Calculated properties

According to vdW-DF-cx, Mg₄GeS₅ (I4) (remark: doubtful: it includes the strain energy of another functional's geometry) has an E_form of -1.35 eV per atom. At the MACE-MPA-0 (machine-learned potential) level, Sn₅SSe₂Te₂ (R3m) shows an E_form of -0.37 eV per atom. At the GGA-PBEsol level, MgCd₂Se₃ (Cc) shows an E_form of -0.78 eV per atom. According to HSE, CaIn4Bi2 (C2/m) has an E_form of -0.20 eV per atom. According to PET-OMat-S (machine-learned potential), CsAuS (Cmcm) has an E_form of -0.83 eV per atom. According to HSE, niobium monosulfide (NbS) (P6̄m2) has an E_form of -1.06 eV per atom. According to r²SCAN, NbW (Pmm2) has an E_form of 0.11 eV per atom. According to HSE, Cu₄SnSb (R3̄m) has an E_form of 0.08 eV per atom.